First-principles data

When S vacancy in Al5As3S3 in Pmm2 (site 2h at 0.5 0.34 0.27) is calculated with DFT-HSE06, the (0/2+) CTL above the VBM is 0.83 eV, the (0/2+) CTL below the CBM is 1.47 eV, the (-/0) CTL above the VBM is 1.73 eV, the (-/0) CTL below the CBM is 0.57 eV, the (2-/-) CTL above the VBM is 2.09 eV and the (2-/-) CTL below the CBM is 0.21 eV.